First-principles data

(0 1 0)-oriented NbW2TiO8 surface (space group Cmm2), 10.3 Å film
functional: r2SCAN
calculated band gap: 0.0 eV

Ag2ZnSiO4 (space group Pc), Cr substituting for Si, 1 in 4
functional: r2SCAN+rVV10
calculated widest gap near the Fermi level: 0.842 eV
calculated gap between filled and empty levels: 0.000 eV

MgTi2Pt2 (space group P4/mbm), neutral Mg-on-Ti antisite, 30-atom cell
functional: HSE06
density of states within about 0.4 eV of the Fermi level: 0.465 states/eV per atom

Sc4Pt3Ga (space group R-3m), In substituting for Ga, 1 in 4
functional: BEEF-vdW
remark: doubtful: it includes the strain energy of another functional's geometry
substitution energy: 0.6 eV

(0 0 1)-oriented CoV11 surface (space group Immm), 18.4 Å film
functional: r2SCAN
surface energy: 2.9 J/m2

Pt2Mg5Ba (space group Immm)
functional: LDA
density of states within about 0.2 eV of the Fermi level: 0.538 states/eV per atom

AgGaBr2I2 (space group P1), neutral Ga-on-Br antisite (site 1 of 2), 30-atom cell
functional: HSE06
calculated widest gap near the Fermi level: 2.694 eV
calculated gap between filled and empty levels: 2.694 eV

SrRh2Sn2 (space group P4/nmm), (100) surface, 6.8 Å film
functional: PBEsol
work function: 3.8 eV

Y2Rh2Au (space group P4/mbm), (100) surface, 3.6 Å film
functional: r2SCAN
work function: 3.3 eV

GaZn2LaGe (space group P4/nmm), neutral germanium-site vacancy, 40-atom cell, from the pure elements
functional: optB86b-vdW
remark: doubtful: it includes the strain energy of another functional's geometry
formation energy: 1.3 eV

Sn3Cu10 (space group P63/m), antimony-on-tin substitution, 1 in 6
functional: r2SCAN+rVV10+SOC
density of states within about 0.4 eV of the Fermi level: 0.223 states/eV per atom

Ta2CN (space group Cmc21), neutral antisite carbon on the nitrogen sublattice, 32-atom cell, from the pure elements
functional: r2SCAN+D3(BJ)-ATM
remark: doubtful: it includes the strain energy of another functional's geometry
formation energy: 2.2 eV

(1 0 1)-oriented NiNb4P surface (space group P4/mcc), 3.8 Å film
functional: PET-OMat-S (machine-learned potential)
surface energy: 2.1 J/m2

(0 1 0)-oriented HNiOCl surface (space group R3m), 9.7 Å film
functional: TASK
largest spin moment on one atom: 1.661 μB

silver aluminium sulfide (AgAlS2) (space group P3m1), titanium-on-silver substitution, 1 in 9
functional: SevenNet-0 (machine-learned potential)
substitution energy: -1.1 eV

Sn2GeSi (space group P63mc), neutral germanium-site vacancy, 32-atom cell, from the pure elements
functional: PBEsol
formation energy: 0.0 eV

(1 1 0)-oriented Ga2CoRu surface (space group Fm-3m), 4.1 Å film
functional: r2SCAN+rVV10
work function: 4.6 eV

SrB2MnO6 (space group R-3), S substituting for O, 1 in 24
functional: EV93
calculated widest gap near the Fermi level: 1.730 eV
calculated gap between filled and empty levels: 1.730 eV

InY6Te5 (space group C2/m), neutral tellurium-site vacancy (site 1 of 3), 36-atom cell, from the pure elements
functional: PBEsol
formation energy: 3.7 eV

Ga2InTeSe2 (space group P3m1), bismuth-on-tellurium substitution (site 2 of 2), 1 in 8
functional: LDA
remark: doubtful: the moment doesn't fit the electron count, so bands are partly filled on this k-mesh
net spin moment of the cell: 0.556 μB
largest spin moment on one atom: 0.253 μB

(0 0 1)-oriented Ag2Pd surface (space group I4/mmm), 11.8 Å film
functional: LDA
work function: 4.9 eV

(11-20)-oriented MgSrSe2 surface (space group R-3m), 10.3 Å film
functional: HISS
calculated band gap: 2.7 eV

PdPtZrMg (space group F-43m)
functional: r2SCAN+rVV10
density of states within about 0.4 eV of the Fermi level: 0.562 states/eV per atom

(1 1 0)-oriented Ni3Y2 surface (space group Cmce), 8.8 Å film
functional: PBEsol
calculated band gap: 0.0 eV

(11-20)-oriented B2PSb surface (space group R3m), 8.6 Å film
functional: TM
calculated smallest direct gap: 0.508 eV

MoNbF6 (space group P4/mmm)
functional: r2SCAN
remark: doubtful
density of states within about 0.4 eV of the Fermi level: 0.383 states/eV per atom
spin polarisation near the Fermi level: -0.04 %

B4P2AsSb (space group P-4m2)
functional: HSE06
calculated widest gap near the Fermi level: 1.368 eV
calculated gap between filled and empty levels: 1.368 eV

(11-20)-oriented ReCsF6 surface (space group R-3), 4.0 Å film
functional: HSE06
net magnetic moment: 0.2 μB/atom

Ru6NbTi (space group P4/mmm), neutral ruthenium-site vacancy (next to 4 Nb and 8 Ru), 32-atom cell, from the pure elements
functional: PET-MAD-S 1.6 (machine-learned potential)
formation energy: 1.8 eV

Ni3Co2Si10 (space group I4/mmm)
functional: HSE06
density of states within about 0.4 eV of the Fermi level: 0.128 states/eV per atom

In2V4CN (space group P-3m1), phosphorus-on-nitrogen substitution, 1 in 4
functional: LDA
density of states within about 0.4 eV of the Fermi level: 0.791 states/eV per atom

NiY2As2 (space group P63/mmc)
functional: HSE06
density of states within about 0.2 eV of the Fermi level: 0.190 states/eV per atom